Simulation summary

## HfCrSr₂O₆ in I4/m
r²SCAN+U results
average electron effective mass: 0.76 m_0

## Pa₂AgLiS₆ in R3
r²SCAN results
average electron effective mass: 5.50 m_0